Task: estimate the DFT-r2SCAN result for a Zn atom (bonded to 4 O; 3.54 Å from the defect) at an O vacancy holding two H (charge 0; as two H on metals; the missing O was bonded to 2 In, 1 Ga and 1 Zn; nearest metals Zn at 2.0 Å, Ga at 2.4 Å, In at 2.5 Å, In at 2.5 Å and Ga at 3.3 Å) in underdense amorphous InGaZnO₄ of density 4.75 g/cm³ (remark: such values missed their lab check; a learned potential made the glass).
Answer: ⁶⁷Zn quadrupole coupling constant (C_Q) 35.1 MHz and ηQ 0.29